Within RPBE//rev-vdW-DF2, the decomposition of Al(CH3)2Cl* to Al(CH3)2* + Cl* over Al/Sc-terminated Al3Sc(111) in the presence of coadsorbed N(CH3)2 (4.3 nm⁻²) (1.16 nm² cell) (remark: the surface itself rearranges; the layer rearranges into a higher form than its reference, and a lower one may exist; an adsorbed state may be short-lived; the barrier may be far too high, as the path may not begin at the reactant's lowest pose; a lower path, on which other bonds change too, may exist; the reactant is unbound in this method, so this means little) is found to have an activation barrier from the adsorbed reactant of 1.72 eV. Al(C2H5)Cl* → Al(C2H5)* + Cl* on θ-CuAl2(101) (Al/Cu-terminated) was studied in RPBE//rev-vdW-DF2 (remark: the surface itself rearranges), where its activation barrier from the adsorbed reactant equals 0.25 eV. the bond-breaking step RuCl4* → RuCl3* + Cl* on zinc-precovered ruthenium (0001), 15.7 Zn nm⁻² (periodic surface cell of 1.02 square nanometres) was studied in optB88-vdW//rev-vdW-DF2 (remark: the same calculation in rev-vdW-DF2 missed its lab check on clean surfaces' barriers), where its activation barrier from the adsorbed reactant equals 0.62 eV, its energy of the transition state relative to the gas-phase reactant equals -3.21 eV and its energy of the transition state less that on the clean surface, both relative to the gas equals 2.56 eV. the reaction SiH2Cl2* → SiHCl2* + H* on Si-terminated IrSi(011) (axes b < a < c) precovered with 2.5 CH2CHCH2 per nm² (1.57 nm² cell) was studied in RPBE//rev-vdW-DF2 (remark: the reactant is unbound in this method, so this means little), where its activation barrier from the adsorbed reactant equals 1.38 eV.